| Compound | System | Theory | Remark | Result |
|---|---|---|---|---|
| the gas-phase reaction RuO4 + SiH(OSiH3)3 → RuH(O)3(OSi(OSiH3)3) | second reactant: a molecular model of a hydride; surface modeled: silica | transition-state theory with Eckart tunneling on ωB97M-V//ωB97X-D3(BJ) | not checked against measurements | log10 of the rate constant in cm³ molecule⁻¹ s⁻¹ (100 °C, high-pressure limit) -33.8; log10 of the rate constant in cm³ molecule⁻¹ s⁻¹ (200 °C, high-pressure limit) -29.8; log10 of the rate constant in cm³ molecule⁻¹ s⁻¹ (300 °C, high-pressure limit) -27.1; log10 of the rate constant in cm³ molecule⁻¹ s⁻¹ (400 °C, high-pressure limit) -25.3 |
| homogeneous gas reaction in which RhCl(CO)$_{2}$ oxidatively adds Si$_{2}$H$_{6}$ to afford Rh(SiH$_{3}$)$_{2}$Cl(CO)$_{2}$ | - | transition-state theory with Eckart tunneling on PBE0-D3(BJ)//ωB97X-D3(BJ) | the same calculation in ωB97M-V missed its lab check on rates; in ωB97M-V at 300 °C it's limited by collisions, so only an upper bound; overstated, as the saddle lies below the reactants; may be far slower at low pressure | log10 of the rate constant in cm³ molecule⁻¹ s⁻¹ (100 °C, high-pressure limit) -9.5; log10 of the rate constant in cm³ molecule⁻¹ s⁻¹ (200 °C, high-pressure limit) -9.4; log10 of the rate constant in cm³ molecule⁻¹ s⁻¹ (300 °C, high-pressure limit) -9.4; log10 of the rate constant in cm³ molecule⁻¹ s⁻¹ (400 °C, high-pressure limit) -9.5 |
| gas-phase addition of SiH4 to WO2Cl2 to form WH(O)(SiH3O)Cl2 | - | transition-state theory with Eckart tunneling on PBE0-D3(BJ)//ωB97X-D3(BJ) | not checked against measurements; may be far slower at low pressure | log10 of the rate constant in cm³ molecule⁻¹ s⁻¹ (100 °C, high-pressure limit) -21.6; log10 of the rate constant in cm³ molecule⁻¹ s⁻¹ (200 °C, high-pressure limit) -19.8; log10 of the rate constant in cm³ molecule⁻¹ s⁻¹ (300 °C, high-pressure limit) -18.7; log10 of the rate constant in cm³ molecule⁻¹ s⁻¹ (400 °C, high-pressure limit) -17.8 |
| gas-phase protolysis MoO2Cl2 + HN(CH3)2 → MoO2(N(CH3)2)Cl + HCl | - | transition-state theory with Eckart tunneling on PW6B95-D3(BJ)//ωB97X-D3(BJ) | the same calculation in ωB97M-V missed its lab check on rates | log10 of the rate constant in cm³ molecule⁻¹ s⁻¹ (100 °C, high-pressure limit) -20.8; log10 of the rate constant in cm³ molecule⁻¹ s⁻¹ (200 °C, high-pressure limit) -19.5; log10 of the rate constant in cm³ molecule⁻¹ s⁻¹ (300 °C, high-pressure limit) -18.6; log10 of the rate constant in cm³ molecule⁻¹ s⁻¹ (400 °C, high-pressure limit) -17.9 |
| gas-phase conversion of SiCl(CH$_{3}$)$_{3}$ to Si(CH$_{3}$)$_{3}$(NHNH$_{2}$) via protonolysis by N$_{2}$H$_{4}$ with release of HCl | - | transition-state theory with Eckart tunneling on CCSD(T)//ωB97X-D3(BJ) | the same calculation in ωB97M-V missed its lab check on rates | log10 of the rate constant in cm³ molecule⁻¹ s⁻¹ (100 °C, high-pressure limit) -25.0; log10 of the rate constant in cm³ molecule⁻¹ s⁻¹ (200 °C, high-pressure limit) -22.8; log10 of the rate constant in cm³ molecule⁻¹ s⁻¹ (300 °C, high-pressure limit) -21.4; log10 of the rate constant in cm³ molecule⁻¹ s⁻¹ (400 °C, high-pressure limit) -20.3 |
| the gas-phase oxygen transfer MoOCl3 + CO → MoCl3 + CO2 | - | transition-state theory with Eckart tunneling on ωB97M-V//ωB97X-D3(BJ) | this method missed its lab check on rates; needs a change of spin, so may be far slower | log10 of the rate constant in cm³ molecule⁻¹ s⁻¹ (100 °C, doublet path, high-pressure limit) -35.3; log10 of the rate constant in cm³ molecule⁻¹ s⁻¹ (200 °C, doublet path, high-pressure limit) -30.9; log10 of the rate constant in cm³ molecule⁻¹ s⁻¹ (300 °C, doublet path, high-pressure limit) -28.0; log10 of the rate constant in cm³ molecule⁻¹ s⁻¹ (400 °C, doublet path, high-pressure limit) -25.9 |
| gas-phase reaction Si(CH3)2(N(CH3)2)2 + SiH3OH → Si(CH3)2(OSiH3)(N(CH3)2) + HN(CH3)2 | second reactant: a molecular model of a lone silanol, in its smallest model; surface modeled: silica | transition-state theory with Eckart tunneling on r2SCAN-D4//ωB97X-D3(BJ) | not checked against measurements; part of the path wasn't followed, so the barrier may be higher | log10 of the rate constant in cm³ molecule⁻¹ s⁻¹ (100 °C, high-pressure limit) -21.8; log10 of the rate constant in cm³ molecule⁻¹ s⁻¹ (200 °C, high-pressure limit) -20.5; log10 of the rate constant in cm³ molecule⁻¹ s⁻¹ (300 °C, high-pressure limit) -19.7; log10 of the rate constant in cm³ molecule⁻¹ s⁻¹ (400 °C, high-pressure limit) -19.1 |
| the gas-phase abstraction CrO2Cl2 + H → CrO2Cl + HCl | - | transition-state theory with Eckart tunneling on PBE0-D3(BJ)//ωB97X-D3(BJ) | not checked against measurements | log10 of the rate constant in cm³ molecule⁻¹ s⁻¹ (100 °C, high-pressure limit) -11.0; log10 of the rate constant in cm³ molecule⁻¹ s⁻¹ (200 °C, high-pressure limit) -10.8; log10 of the rate constant in cm³ molecule⁻¹ s⁻¹ (300 °C, high-pressure limit) -10.7; log10 of the rate constant in cm³ molecule⁻¹ s⁻¹ (400 °C, high-pressure limit) -10.6 |
| gas-phase ligand exchange SiCl4 + Al(N(CH3)2)3 → SiCl3N(CH3)2 + Al(N(CH3)2)2Cl | - | transition-state theory with Eckart tunneling on ωB97M-V//ωB97X-D3(BJ) | not checked against measurements | log10 of the rate constant in cm³ molecule⁻¹ s⁻¹ (100 °C, high-pressure limit) -16.6; log10 of the rate constant in cm³ molecule⁻¹ s⁻¹ (200 °C, high-pressure limit) -16.3; log10 of the rate constant in cm³ molecule⁻¹ s⁻¹ (300 °C, high-pressure limit) -16.1; log10 of the rate constant in cm³ molecule⁻¹ s⁻¹ (400 °C, high-pressure limit) -15.9 |
| the gas-phase protolysis Ru(EtCp)(dmpd) + CH3OH → Ru(CH3O)(dmpd) + EtCpH | EtCpH: 1-ethylcyclopentadiene, dmpd: 2,4-dimethylpentadienyl | transition-state theory with Eckart tunneling on PW6B95-D3(BJ)//ωB97X-D3(BJ) | the same calculation in ωB97M-V missed its lab check on rates | log10 of the rate constant in cm³ molecule⁻¹ s⁻¹ (100 °C, high-pressure limit) -38.5; log10 of the rate constant in cm³ molecule⁻¹ s⁻¹ (200 °C, high-pressure limit) -33.5; log10 of the rate constant in cm³ molecule⁻¹ s⁻¹ (300 °C, high-pressure limit) -30.2; log10 of the rate constant in cm³ molecule⁻¹ s⁻¹ (400 °C, high-pressure limit) -27.9 |
| the gas-phase silylation Mo(CH2CHCH2)Cp(CO)2 + SiH4 → Mo(SiH3)Cp(CO)2 + CH3CHCH2 | - | transition-state theory with Eckart tunneling on ωB97M-V//ωB97X-D3(BJ) | not checked against measurements; part of the path wasn't followed, so the barrier may be higher | log10 of the rate constant in cm³ molecule⁻¹ s⁻¹ (100 °C, high-pressure limit) -29.6; log10 of the rate constant in cm³ molecule⁻¹ s⁻¹ (200 °C, high-pressure limit) -26.1; log10 of the rate constant in cm³ molecule⁻¹ s⁻¹ (300 °C, high-pressure limit) -23.7; log10 of the rate constant in cm³ molecule⁻¹ s⁻¹ (400 °C, high-pressure limit) -22.0 |
| bimolecular gas-phase addition step CH$_{3}$OH + RuO$_{4}$ → RuO$_{3}$(CH$_{3}$O)(OH) | - | transition-state theory with Eckart tunneling on PBE0-D3(BJ)//ωB97X-D3(BJ) | not checked against measurements; may be far slower at low pressure | log10 of the rate constant in cm³ molecule⁻¹ s⁻¹ (100 °C, high-pressure limit) -28.6; log10 of the rate constant in cm³ molecule⁻¹ s⁻¹ (200 °C, high-pressure limit) -25.4; log10 of the rate constant in cm³ molecule⁻¹ s⁻¹ (300 °C, high-pressure limit) -23.3; log10 of the rate constant in cm³ molecule⁻¹ s⁻¹ (400 °C, high-pressure limit) -21.8 |
| gas-phase reaction SiCl(CH3)3 + Si(NH2)4 → Si(CH3)3(NH2) + SiCl(NH2)3 | second reactant: a molecular model of an amino group; surface modeled: silicon nitride | transition-state theory with Eckart tunneling on PW6B95-D3(BJ)//ωB97X-D3(BJ) | not checked against measurements | log10 of the rate constant in cm³ molecule⁻¹ s⁻¹ (100 °C, high-pressure limit) -25.7; log10 of the rate constant in cm³ molecule⁻¹ s⁻¹ (200 °C, high-pressure limit) -23.6; log10 of the rate constant in cm³ molecule⁻¹ s⁻¹ (300 °C, high-pressure limit) -22.2; log10 of the rate constant in cm³ molecule⁻¹ s⁻¹ (400 °C, high-pressure limit) -21.2 |
| the gas-phase protolysis InCl3 + HCOOH → In(HCOO)Cl2 + HCl | - | transition-state theory with Eckart tunneling on PBE0-D3(BJ)//ωB97X-D3(BJ) | the same calculation in ωB97M-V missed its lab check on rates; overstated, as the saddle lies below the reactants | log10 of the rate constant in cm³ molecule⁻¹ s⁻¹ (100 °C, high-pressure limit) -14.0; log10 of the rate constant in cm³ molecule⁻¹ s⁻¹ (200 °C, high-pressure limit) -14.0; log10 of the rate constant in cm³ molecule⁻¹ s⁻¹ (300 °C, high-pressure limit) -13.9; log10 of the rate constant in cm³ molecule⁻¹ s⁻¹ (400 °C, high-pressure limit) -13.9 |
| gas-phase reaction Si(OCH3)3(CH2CH2CH3) + B(OH)(OSiH3)2 → Si(OCH3)2(CH2CH2CH3)(OB(OSiH3)2) + CH3OH | second reactant: a molecular model of boron's hydroxyl; surface modeled: silica | transition-state theory with Eckart tunneling on ωB97M-V//ωB97X-D3(BJ) | not checked against measurements | log10 of the rate constant in cm³ molecule⁻¹ s⁻¹ (100 °C, high-pressure limit) -28.4; log10 of the rate constant in cm³ molecule⁻¹ s⁻¹ (200 °C, high-pressure limit) -26.0; log10 of the rate constant in cm³ molecule⁻¹ s⁻¹ (300 °C, high-pressure limit) -24.4; log10 of the rate constant in cm³ molecule⁻¹ s⁻¹ (400 °C, high-pressure limit) -23.2 |
| gas-phase ligand-exchange reaction GeH$_{4}$ + SiH$_{3}$N(CH$_{3}$)$_{2}$ → GeH$_{3}$N(CH$_{3}$)$_{2}$ + SiH$_{4}$ | - | transition-state theory with Eckart tunneling on CCSD(T)//ωB97X-D3(BJ) | not checked against measurements; its basis overbinds saddles with such heavy atoms, so the barrier is probably too low | log10 of the rate constant in cm³ molecule⁻¹ s⁻¹ (100 °C, high-pressure limit) -34.1; log10 of the rate constant in cm³ molecule⁻¹ s⁻¹ (200 °C, high-pressure limit) -29.8; log10 of the rate constant in cm³ molecule⁻¹ s⁻¹ (300 °C, high-pressure limit) -27.0; log10 of the rate constant in cm³ molecule⁻¹ s⁻¹ (400 °C, high-pressure limit) -25.0 |
| bimolecular gas-phase addition step N$_{2}$H$_{4}$ + VOCl$_{3}$ → V(NH$_{2}$NH)(OH)Cl$_{3}$ | - | transition-state theory with Eckart tunneling on PBE0-D3(BJ)//ωB97X-D3(BJ) | not checked against measurements; may be far slower at low pressure | log10 of the rate constant in cm³ molecule⁻¹ s⁻¹ (100 °C, high-pressure limit) -25.3; log10 of the rate constant in cm³ molecule⁻¹ s⁻¹ (200 °C, high-pressure limit) -23.3; log10 of the rate constant in cm³ molecule⁻¹ s⁻¹ (300 °C, high-pressure limit) -21.9; log10 of the rate constant in cm³ molecule⁻¹ s⁻¹ (400 °C, high-pressure limit) -20.8 |
| WF$_{4}$ + HF abstraction channel of the gas-phase H + WF$_{5}$ reaction | - | transition-state theory with Eckart tunneling on PW6B95-D3(BJ)//ωB97X-D3(BJ) | not checked against measurements; spin-contaminated; strong spin-orbit coupling is left out | log10 of the rate constant in cm³ molecule⁻¹ s⁻¹ (100 °C, high-pressure limit) -18.0; log10 of the rate constant in cm³ molecule⁻¹ s⁻¹ (200 °C, high-pressure limit) -16.9; log10 of the rate constant in cm³ molecule⁻¹ s⁻¹ (300 °C, high-pressure limit) -16.0; log10 of the rate constant in cm³ molecule⁻¹ s⁻¹ (400 °C, high-pressure limit) -15.4 |
| gas-phase silylation Ni(CH2CHCH2)Cp + SiH4 → Ni(SiH3)Cp + CH3CHCH2 | - | transition-state theory with Eckart tunneling on ωB97M-V//ωB97X-D3(BJ) | not checked against measurements; part of the path wasn't followed, so the barrier may be higher; needs a change of spin, so may be far slower | log10 of the rate constant in cm³ molecule⁻¹ s⁻¹ (100 °C, singlet path, high-pressure limit) -24.4; log10 of the rate constant in cm³ molecule⁻¹ s⁻¹ (200 °C, singlet path, high-pressure limit) -22.0; log10 of the rate constant in cm³ molecule⁻¹ s⁻¹ (300 °C, singlet path, high-pressure limit) -20.3; log10 of the rate constant in cm³ molecule⁻¹ s⁻¹ (400 °C, singlet path, high-pressure limit) -19.1 |
| gas-phase reaction Ru(cymene) + Si(NH2)4 → RuH(NHSi(NH2)3)(cymene) | second reactant: a molecular model of an amino group; surface modeled: silicon nitride; cymene: p-cymene | transition-state theory with Eckart tunneling on ωB97M-V//ωB97X-D3(BJ) (ωB97X-V for some structures) | not checked against measurements; another of the model's groups binds in the highest saddle, which may lie too low; needs a change of spin, so may be far slower; overstated, as the saddle lies below the reactants | log10 of the rate constant in cm³ molecule⁻¹ s⁻¹ (100 °C, singlet path, high-pressure limit) -9.6; log10 of the rate constant in cm³ molecule⁻¹ s⁻¹ (200 °C, singlet path, high-pressure limit) -9.5; log10 of the rate constant in cm³ molecule⁻¹ s⁻¹ (300 °C, singlet path, high-pressure limit) -9.9; log10 of the rate constant in cm³ molecule⁻¹ s⁻¹ (400 °C, singlet path, high-pressure limit) -10.7 |
| silyl-transfer reaction SiCl(CH$_{3}$)$_{3}$ + SiH$_{4}$ → CH$_{3}$Si(CH$_{3}$)$_{2}$SiH$_{3}$ + HCl in the gas phase | - | transition-state theory with Eckart tunneling on ωB97M-V//ωB97X-D3(BJ) | not checked against measurements | log10 of the rate constant in cm³ molecule⁻¹ s⁻¹ (100 °C, high-pressure limit) -47.5; log10 of the rate constant in cm³ molecule⁻¹ s⁻¹ (200 °C, high-pressure limit) -40.1; log10 of the rate constant in cm³ molecule⁻¹ s⁻¹ (300 °C, high-pressure limit) -35.2; log10 of the rate constant in cm³ molecule⁻¹ s⁻¹ (400 °C, high-pressure limit) -31.7 |
| gas-phase ligand exchange Cu(acac)2 + SiH2Cl2 → CuH(acac) + SiHCl2OC(CH3)(CHC(CH3)(O)) | acac: acetylacetonate | transition-state theory with Eckart tunneling on ωB97M-V//ωB97X-D3(BJ) | not checked against measurements | log10 of the rate constant in cm³ molecule⁻¹ s⁻¹ (100 °C, high-pressure limit) -22.4; log10 of the rate constant in cm³ molecule⁻¹ s⁻¹ (200 °C, high-pressure limit) -21.0; log10 of the rate constant in cm³ molecule⁻¹ s⁻¹ (300 °C, high-pressure limit) -20.0; log10 of the rate constant in cm³ molecule⁻¹ s⁻¹ (400 °C, high-pressure limit) -19.4 |
| gas-phase ligand-exchange reaction SiHCl$_{3}$ + Al(C$_{2}$H$_{5}$)$_{3}$ → SiHCl$_{2}$CH$_{2}$CH$_{3}$ + Al(C$_{2}$H$_{5}$)$_{2}$Cl | - | transition-state theory with Eckart tunneling on PW6B95-D3(BJ)//ωB97X-D3(BJ) | not checked against measurements | log10 of the rate constant in cm³ molecule⁻¹ s⁻¹ (100 °C, high-pressure limit) -22.5; log10 of the rate constant in cm³ molecule⁻¹ s⁻¹ (200 °C, high-pressure limit) -21.1; log10 of the rate constant in cm³ molecule⁻¹ s⁻¹ (300 °C, high-pressure limit) -20.2; log10 of the rate constant in cm³ molecule⁻¹ s⁻¹ (400 °C, high-pressure limit) -19.5 |
| gas-phase reaction between SiCl(CH$_{3}$)$_{3}$ and SiH$_{3}$ yielding Si(CH$_{3}$)$_{3}$ and SiH$_{3}$Cl by abstraction | - | transition-state theory with Eckart tunneling on r2SCAN-D4//ωB97X-D3(BJ) | - | log10 of the rate constant in cm³ molecule⁻¹ s⁻¹ (100 °C, high-pressure limit) -25.4; log10 of the rate constant in cm³ molecule⁻¹ s⁻¹ (200 °C, high-pressure limit) -22.9; log10 of the rate constant in cm³ molecule⁻¹ s⁻¹ (300 °C, high-pressure limit) -21.2; log10 of the rate constant in cm³ molecule⁻¹ s⁻¹ (400 °C, high-pressure limit) -20.0 |
| silyl-transfer reaction SiH$_{2}$I$_{2}$ + Si$_{2}$H$_{6}$ → SiH$_{3}$SiHI$_{2}$ + SiH$_{4}$ in the gas phase | - | transition-state theory with Eckart tunneling on r2SCAN-D4//ωB97X-D3(BJ) | not checked against measurements | log10 of the rate constant in cm³ molecule⁻¹ s⁻¹ (100 °C, high-pressure limit) -46.9; log10 of the rate constant in cm³ molecule⁻¹ s⁻¹ (200 °C, high-pressure limit) -40.1; log10 of the rate constant in cm³ molecule⁻¹ s⁻¹ (300 °C, high-pressure limit) -35.7; log10 of the rate constant in cm³ molecule⁻¹ s⁻¹ (400 °C, high-pressure limit) -32.5 |
| silyl-transfer reaction SiH(CH$_{3}$)$_{3}$ + SiH$_{4}$ → CH$_{3}$SiH(CH$_{3}$)SiH$_{3}$ + CH$_{4}$ in the gas phase | - | transition-state theory with Eckart tunneling on r2SCAN-D4//ωB97X-D3(BJ) | not checked against measurements | log10 of the rate constant in cm³ molecule⁻¹ s⁻¹ (100 °C, high-pressure limit) -53.4; log10 of the rate constant in cm³ molecule⁻¹ s⁻¹ (200 °C, high-pressure limit) -44.8; log10 of the rate constant in cm³ molecule⁻¹ s⁻¹ (300 °C, high-pressure limit) -39.2; log10 of the rate constant in cm³ molecule⁻¹ s⁻¹ (400 °C, high-pressure limit) -35.1 |
| abstraction RhCl(PF3)2(g) + SiH3(g) → Rh(PF3)2(g) + SiH3Cl(g) | - | transition-state theory with Eckart tunneling on ωB97M-V//ωB97X-D3(BJ) | not checked against measurements; in ωB97M-V at 300 °C it's limited by collisions, so only an upper bound; part of the path wasn't followed, so the barrier may be higher; overstated, as the saddle lies below the reactants | log10 of the rate constant in cm³ molecule⁻¹ s⁻¹ (100 °C, high-pressure limit) -9.4; log10 of the rate constant in cm³ molecule⁻¹ s⁻¹ (200 °C, high-pressure limit) -9.3; log10 of the rate constant in cm³ molecule⁻¹ s⁻¹ (300 °C, high-pressure limit) -9.3; log10 of the rate constant in cm³ molecule⁻¹ s⁻¹ (400 °C, high-pressure limit) -9.3 |
| gas-phase ligand exchange Ti(N(CH3)2)4 + BH3 → TiH(N(CH3)2)3 + BH2N(CH3)2 | - | transition-state theory with Eckart tunneling on PW6B95-D3(BJ)//ωB97X-D3(BJ) | not checked against measurements; in ωB97M-V at 300 °C it's limited by collisions, so only an upper bound; overstated, as the saddle lies below the reactants | log10 of the rate constant in cm³ molecule⁻¹ s⁻¹ (100 °C, high-pressure limit) -9.2; log10 of the rate constant in cm³ molecule⁻¹ s⁻¹ (200 °C, high-pressure limit) -9.2; log10 of the rate constant in cm³ molecule⁻¹ s⁻¹ (300 °C, high-pressure limit) -9.1; log10 of the rate constant in cm³ molecule⁻¹ s⁻¹ (400 °C, high-pressure limit) -9.1 |
| gas-phase ligand exchange Si(CH3)3(N(CH3)2) + Zn(C2H5)2 → Si(CH2CH3)(CH3)3 + Zn(N(CH3)2)(C2H5) | - | transition-state theory with Eckart tunneling on PBE0-D3(BJ)//ωB97X-D3(BJ) | not checked against measurements | log10 of the rate constant in cm³ molecule⁻¹ s⁻¹ (100 °C, high-pressure limit) -35.4; log10 of the rate constant in cm³ molecule⁻¹ s⁻¹ (200 °C, high-pressure limit) -31.6; log10 of the rate constant in cm³ molecule⁻¹ s⁻¹ (300 °C, high-pressure limit) -29.1; log10 of the rate constant in cm³ molecule⁻¹ s⁻¹ (400 °C, high-pressure limit) -27.3 |
| gas-phase reaction WCl5 + B(OH)(OSiH3)2 → W(OB(OSiH3)2)Cl4 + HCl | second reactant: a molecular model of boron's hydroxyl; surface modeled: silica | transition-state theory with Eckart tunneling on ωB97M-V//ωB97X-D3(BJ) | not checked against measurements; strong spin-orbit coupling is left out | log10 of the rate constant in cm³ molecule⁻¹ s⁻¹ (100 °C, high-pressure limit) -17.3; log10 of the rate constant in cm³ molecule⁻¹ s⁻¹ (200 °C, high-pressure limit) -16.9; log10 of the rate constant in cm³ molecule⁻¹ s⁻¹ (300 °C, high-pressure limit) -16.7; log10 of the rate constant in cm³ molecule⁻¹ s⁻¹ (400 °C, high-pressure limit) -16.5 |
| gas-phase reaction Hf(CH3O)3Cp + SiH3OH → Hf(OSiH3)(CH3O)2Cp + CH3OH | second reactant: a molecular model of a lone silanol, in its smallest model; surface modeled: silica | transition-state theory with Eckart tunneling on PBE0-D3(BJ)//ωB97X-D3(BJ) | not checked against measurements; overstated, as the saddle lies below the reactants | log10 of the rate constant in cm³ molecule⁻¹ s⁻¹ (100 °C, high-pressure limit) -12.7; log10 of the rate constant in cm³ molecule⁻¹ s⁻¹ (200 °C, high-pressure limit) -13.4; log10 of the rate constant in cm³ molecule⁻¹ s⁻¹ (300 °C, high-pressure limit) -13.8; log10 of the rate constant in cm³ molecule⁻¹ s⁻¹ (400 °C, high-pressure limit) -14.0 |
| the gas-phase reaction Si(CH3)3(OCH3) + Si(OCH3)(OSiH3)3 → Si(CH3)3(OSi(OSiH3)3) + CH3OCH3 | second reactant: a molecular model of a methoxy group; surface modeled: silica | transition-state theory with Eckart tunneling on PBE0-D3(BJ)//ωB97X-D3(BJ) | not checked against measurements | log10 of the rate constant in cm³ molecule⁻¹ s⁻¹ (100 °C, high-pressure limit) -60.2; log10 of the rate constant in cm³ molecule⁻¹ s⁻¹ (200 °C, high-pressure limit) -51.2; log10 of the rate constant in cm³ molecule⁻¹ s⁻¹ (300 °C, high-pressure limit) -45.3; log10 of the rate constant in cm³ molecule⁻¹ s⁻¹ (400 °C, high-pressure limit) -41.1 |